Simulation summary

According to DFT (r2SCAN), intermetallic ScCuIn2 in I4/mmm has an orbital-resolved DOS at EF for Sc 3d (eV⁻¹ per Sc atom) of 0.50, an orbital-resolved DOS at EF for Cu 3d (eV⁻¹ per Cu atom) of 0.058, an orbital-resolved DOS at EF for In 5s (eV⁻¹ per In atom) of 0.046 and an orbital-resolved DOS at EF for In 5p (eV⁻¹ per In atom) of 0.20.

At the DFT (r2SCAN) level, Sc5Mg4Co2 in Pbam shows an orbital-resolved DOS at EF for Sc 3d (eV⁻¹ per Sc atom) of 1.03 and an orbital-resolved DOS at EF for Co 3d (eV⁻¹ per Co atom) of 0.45.

At the DFT (r2SCAN) level, intermetallic Y3Zn2In3 in Cmcm shows an orbital-resolved DOS at EF for Y 4d (eV⁻¹ per Y atom) of 0.76, an orbital-resolved DOS at EF for Zn 3d (eV⁻¹ per Zn atom) of 0.012, an orbital-resolved DOS at EF for In 5s (eV⁻¹ per In atom) of 0.020 and an orbital-resolved DOS at EF for In 5p (eV⁻¹ per In atom) of 0.24.

At the DFT (r2SCAN) level, intermetallic LaZrTi in P4/nmm shows an orbital-resolved DOS at EF for La 5d (eV⁻¹ per La atom) of 1.05, an orbital-resolved DOS at EF for La 4f (eV⁻¹ per La atom) of 0.16, an orbital-resolved DOS at EF for Zr 4d (eV⁻¹ per Zr atom) of 0.83 and an orbital-resolved DOS at EF for Ti 3d (eV⁻¹ per Ti atom) of 0.95.

At the DFT (r2SCAN) level, intermetallic Zr5FePb3 in P63/mcm shows an orbital-resolved DOS at EF for Zr 4d (eV⁻¹ per Zr atom) of 0.90, an orbital-resolved DOS at EF for Fe 3d (eV⁻¹ per Fe atom) of 0.39, an orbital-resolved DOS at EF for Pb 6s (eV⁻¹ per Pb atom) of 0.007 and an orbital-resolved DOS at EF for Pb 6p (eV⁻¹ per Pb atom) of 0.12.

At the DFT (r2SCAN) level, Mn2Pd9In in P4/mmm shows an orbital-resolved DOS at EF for Mn 3d (eV⁻¹ per Mn atom) of 0.20, an orbital-resolved DOS at EF for Pd 4d (eV⁻¹ per Pd atom) of 0.75, an orbital-resolved DOS at EF for In 5s (eV⁻¹ per In atom) of 0.14 and an orbital-resolved DOS at EF for In 5p (eV⁻¹ per In atom) of 0.19.

According to DFT (r2SCAN), YAuZn4 in Cmcm has an orbital-resolved DOS at EF for Y 4d (eV⁻¹ per Y atom) of 1.21, an orbital-resolved DOS at EF for Au 5d (eV⁻¹ per Au atom) of 0.068 and an orbital-resolved DOS at EF for Zn 3d (eV⁻¹ per Zn atom) of 0.009.

According to DFT (r2SCAN), LaPtZn2Ga in Imm2 has an orbital-resolved DOS at EF for La 5d (eV⁻¹ per La atom) of 1.12, an orbital-resolved DOS at EF for La 4f (eV⁻¹ per La atom) of 0.12, an orbital-resolved DOS at EF for Pt 5d (eV⁻¹ per Pt atom) of 0.32, an orbital-resolved DOS at EF for Zn 3d (eV⁻¹ per Zn atom) of 0.016, an orbital-resolved DOS at EF for Ga 4s (eV⁻¹ per Ga atom) of 0.045 and an orbital-resolved DOS at EF for Ga 4p (eV⁻¹ per Ga atom) of 0.75.

According to DFT (r2SCAN), TiMn4Al3 in P4/mmm has an orbital-resolved DOS at EF for Ti 3d (eV⁻¹ per Ti atom) of 0.64, an orbital-resolved DOS at EF for Mn 3d (eV⁻¹ per Mn atom) of 0.55 and an orbital-resolved DOS at EF for Al 3p (eV⁻¹ per Al atom) of 0.20.

According to DFT (r2SCAN), intermetallic Sr2Zn15Ga2 in R-3m has an orbital-resolved DOS at EF for Sr 4d (eV⁻¹ per Sr atom) of 0.45, an orbital-resolved DOS at EF for Zn 3d (eV⁻¹ per Zn atom) of 0.005, an orbital-resolved DOS at EF for Ga 4s (eV⁻¹ per Ga atom) of 0.023 and an orbital-resolved DOS at EF for Ga 4p (eV⁻¹ per Ga atom) of 0.19.

According to DFT (r2SCAN), lutetium iron boride (Lu2FeB6) in Pbam has an orbital-resolved DOS at EF for Lu 5d (eV⁻¹ per Lu atom) of 0.22, an orbital-resolved DOS at EF for Lu 4f (eV⁻¹ per Lu atom) of 0.005, an orbital-resolved DOS at EF for Fe 3d (eV⁻¹ per Fe atom) of 0.50 and an orbital-resolved DOS at EF for B 2p (eV⁻¹ per B atom) of 0.052.

According to r2SCAN+rVV10, lanthanum indium bismuth telluride (La6InBi2Te3) in C2/m has an orbital-resolved DOS at EF for Te 5s (eV⁻¹ per Te atom) of 0.003 and an orbital-resolved DOS at EF for Te 5p (eV⁻¹ per Te atom) of 0.053.

According to DFT (r2SCAN), intermetallic Ho2NiSn6 in Cmmm has an orbital-resolved DOS at EF for Ho 5d (eV⁻¹ per Ho atom) of 0.45, an orbital-resolved DOS at EF for Ni 3d (eV⁻¹ per Ni atom) of 0.25, an orbital-resolved DOS at EF for Sn 5s (eV⁻¹ per Sn atom) of 0.030 and an orbital-resolved DOS at EF for Sn 5p (eV⁻¹ per Sn atom) of 0.23.

According to DFT (r2SCAN), intermetallic TaVFe4 in F-43m has an orbital-resolved DOS at EF for Ta 5d (eV⁻¹ per Ta atom) of 0.77, an orbital-resolved DOS at EF for V 3d (eV⁻¹ per V atom) of 1.25 and an orbital-resolved DOS at EF for Fe 3d (eV⁻¹ per Fe atom) of 0.69.

According to DFT (r2SCAN), intermetallic Fe7Pt6 in R-3m has an orbital-resolved DOS at EF for Fe 3d (eV⁻¹ per Fe atom) of 0.52 and an orbital-resolved DOS at EF for Pt 5d (eV⁻¹ per Pt atom) of 0.33.

At the DFT (r2SCAN) level, Ca2Rh2Al3 in C2/m shows an orbital-resolved DOS at EF for Ca 3d (eV⁻¹ per Ca atom) of 0.28, an orbital-resolved DOS at EF for Rh 4d (eV⁻¹ per Rh atom) of 0.32 and an orbital-resolved DOS at EF for Al 3p (eV⁻¹ per Al atom) of 0.40.